DFT results

PBEsol run on hcp Cd (P63/mmc), (10-10) surface, 7.6 Å film finished: mean distance to the nearest neighbour = 2.926 Å, distance between the film's outermost nuclei = 5.431 Å, shortest distance between two atoms = 2.926 Å
PBE run on TaMo (Cmmm), (100) surface, 8.0 Å film (remark: doubtful: it includes the strain energy of another functional's geometry) finished: surface energy = 3.20 J/m2
PBE+D3(BJ) run on barium silicide (BaSi2) (P6/mmm), (11-20) surface plane, film thickness 4.1 Å finished: density of states within about 0.2 eV of the Fermi level = 0.446 states/eV per atom
PBE+D3(BJ) run on 1T-VTe2 (P-3m1), sheet, 2 layers finished: cleavage energy = 0.65 J/m2